At the rev-vdW-DF2 level, the reaction Ir(C2H4)2(acac)* → Ir(CH3C(O)CC(CH3)O)(C2H4)2* + H* on Ir(211) precovered with 7.7 O per nm² (1.82 nm² cell, acac: acetylacetonate) shows a C-H distance in the transition state (breaking bond) of 1.56 Å, a magnitude of the transition state's imaginary frequency (rigid slab) of 832 cm-1, a net Bader charge on the adsorbate in the transition state of 0.59 e and a zero-point correction to the forward barrier of -0.18 eV.
According to rev-vdW-DF2, the reaction HCHO* → HCO* + H* on Ru(0001) precovered with 5.9 CH3 per nm² (1.02 nm² cell) has a C-H distance in the transition state (breaking bond) of 1.55 Å, a magnitude of the transition state's imaginary frequency (rigid slab) of 655 cm-1 and a net Bader charge on the adsorbate in the transition state of -0.66 e.